{"compound": "gaseous PbMe2", "system": "name: dimethyllead", "method": "ωB97X-D3(BJ)", "Hirshfeld charge on the Pb atom [e]": 0.40, "Hirshfeld charge on each methyl ligand [e]": -0.20}
{"compound": "Ga2O3 in the amorphous phase", "system": "O atom (neighbours Ga at 1.87 Å (which has 4 O), Ga at 1.89 Å (4 O), Ga at 1.90 Å (5 O); 2.65 Å from the defect) at an O vacancy (charge 0; the missing O was bonded to 3 Ga; nearest metals Ga at 1.5 Å, Ga at 1.6 Å, Ga at 2.5 Å, Ga at 3.3 Å and Ga at 3.3 Å)", "method": "LAK on r2SCAN geometries", "remark": "such values missed their lab check; a learned potential made the glass", "quadrupole coupling C_Q of ¹⁷O [MHz]": 5.80, "field-gradient asymmetry η": 0.72}
{"compound": "reaction [Cu(H2O)6]²⁺ + C6H4N3⁻ ⇌ [Cu(C6H4N3)(H2O)4]⁺ + 2 H2O in aqueous solution", "system": "ligand, in any protonation state: benzotriazole", "method": "r2SCAN-D4/SMD//B3LYP-D4 with no outer waters", "remark": "the same calculation in ωB97M-V/SMD missed its lab check; the method's mean absolute error on like measurements is 8.8 log units", "log10 of the binding constant at 25 °C": 13.4}
{"compound": "zinc-blende boron phosphide", "system": "H_i, charge -1, defect conc. 1E20 cm-3, w/o free-carrier scattering", "method": "PBEsol (partly with r2SCAN force constants) + T-matrix and Boltzmann transport", "remark": "the same calculation in r2SCAN missed its lab check on dopants that give free carriers; from a small supercell, whose images affect the defect strongly", "lattice thermal conductivity at 300 K (with only the defect's force-constant change, as if it had no mass) [W/(m K)]": 321}
{"compound": "amorphous GaZnO_x (Ga/Zn = 5/1)", "system": "O atom (bonded to 2 Ga and 1 Zn; 3.99 Å from the defect) at interstitial H (charge +1; as a hydroxyl; nearest metals Ga at 2.5 Å, Zn at 2.6 Å, Ga at 2.8 Å, Ga at 3.4 Å and Zn at 3.5 Å)", "method": "HSE06 on r2SCAN geometries", "remark": "such values missed their lab check; a learned potential made the glass; includes a lasting rearrangement of the glass", "quadrupole coupling C_Q of ¹⁷O [MHz]": 5.68}
{"compound": "amorphous HfO2 on amorphous SiO2", "system": "O vacancy (charge +2; 3.1 Å into the amorphous SiO2 from the interface; nearest its centre are O at 1.3 Å, O at 2.0 Å and Si at 2.2 Å) in a stack", "method": "PBEsol on HSE06 geometries", "remark": "atoms' shifts narrowly missed their lab check; one small model of the interface; includes a wider rearrangement of the stack", "initial-state O 1s binding-energy shift caused by the defect (one atom 2.7 Å from the defect's centre, the higher in value of 2 sorts there) [eV]": 0.78, "initial-state Si 2p binding-energy shift caused by the defect (one atom 2.7 Å from the defect's centre) [eV]": 0.42, "initial-state O 1s binding-energy shift caused by the defect (one atom 2.9 Å from the defect's centre) [eV]": 0.38, "initial-state Si 2p binding-energy shift caused by the defect (one atom 3.0 Å from the defect's centre) [eV]": 1.04, "initial-state O 1s binding-energy shift caused by the defect (one atom 3.1 Å from the defect's centre) [eV]": 0.34, "initial-state O 1s binding-energy shift caused by the defect (one atom 3.3 Å from the defect's centre) [eV]": 0.71}
{"compound": "perovskite phase of SrSnO3", "system": "(110) film, -2% biaxial epitaxial strain, Pnma, a_pc ≤ b_pc", "method": "r2SCAN+rVV10", "remark": "this method missed its lab check; r2SCAN+rVV10 missed a lab check of how strain shifts anatase's soft mode", "soft-mode frequency along a [cm-1]": 158, "soft-mode frequency along b [cm-1]": 158, "soft-mode frequency along c [cm-1]": 162, "soft-mode share of the ionic permittivity along a": 0.12, "soft-mode share of the ionic permittivity along b": 0.12, "soft-mode share of the ionic permittivity along c": 0.28}
{"compound": "gas-phase dissociative ionization e⁻ + MoCl(OEt) → MoCl + OEt⁺ (rearranged) + 2 e⁻", "method": "B2GP-PLYP-D3(BJ)//ωB97X-D3(BJ)", "remark": "not checked against measurements", "thermochemical threshold energy at 0 K [eV]": 9.98}
{"compound": "low-density a-InGaZnO4 (ρ = 4.75 g/cm³)", "system": "Zn atom (bonded to 4 O and 1 H; to 4 O without the defect; 2.13 Å from the defect) at interstitial H (charge -1; as H on metal; nearest metals Zn at 1.6 Å, In at 2.1 Å, Zn at 2.1 Å, Ga at 3.0 Å and In at 3.2 Å)", "method": "r²SCAN", "remark": "such values missed their lab check; a learned potential made the glass; usually not the lowest form at this charge", "quadrupole coupling C_Q of ⁶⁷Zn [MHz]": 41.7, "field-gradient asymmetry η": 0.52}
{"compound": "wurtzite GaN co-doped with Be (25% of cation sites) and Hf (25% of cation sites)", "system": "cell and ions relaxed to zero stress, one Ga24Be12Hf12N48 SQS cell, single ferroelectric domain", "method": "r2SCAN+rVV10", "remark": "not checked against measurements", "piezoelectric constant e33 [C/m²]": 1.78, "piezoelectric constant e31 [C/m²]": -0.33, "piezoelectric constant e15 [C/m²]": -0.09, "piezoelectric constant e31,f of a clamped film [C/m²]": -1.15}
{"compound": "low quartz (silica)", "system": "(B_Si + V_O) complex, total magnetization (μB): 0 for q = +1, 1 for q = 0, metastable minimum for q = 0", "method": "HSE06 + one-dimensional multiphonon theory", "remark": "one vibration describes it poorly; from an extrapolated curve; near or past the s-wave limit, so it only shows fast capture; such values missed their lab check badly, and real capture can be far faster", "direct multiphonon capture cross-section at 300 K (electron capture at charge +1) [cm²]": 6.9e-14, "direct multiphonon capture cross-section at 150 K (electron capture at charge +1) [cm²]": 5.9e-14, "direct multiphonon capture cross-section at 450 K (electron capture at charge +1) [cm²]": 7.3e-14, "direct multiphonon capture coefficient at 300 K (electron capture at charge +1) [cm³/s]": 1.1e-06, "activation energy of the capture cross-section near 300 K (electron capture at charge +1) [eV]": 0.01}
{"compound": "bixbyite yttrium oxide", "system": "(H_i + O_i) complex, most favourable atomic arrangement for each defect charge", "method": "HSE", "remark": "not checked against measurements", "change in formation energy at a hydrostatic volume change of -1.5% (charge -1, Fermi level at the valence band top) [meV]": 136, "change in formation energy at a hydrostatic volume change of +1.5% (charge -1, Fermi level at the valence band top) [meV]": -131, "change in formation energy at -2% biaxial strain in the (001) plane in the most favourable orientation (charge -1, Fermi level at the valence band top) [meV]": 101, "change in formation energy at +2% biaxial strain in the (001) plane in the most favourable orientation (charge -1, Fermi level at the valence band top) [meV]": -319, "change in formation energy at -1% strain under uniaxial stress along [110] in the most favourable orientation (charge -1, Fermi level at the valence band top) [meV]": 4, "change in formation energy at +1% strain under uniaxial stress along [110] in the most favourable orientation (charge -1, Fermi level at the valence band top) [meV]": -116}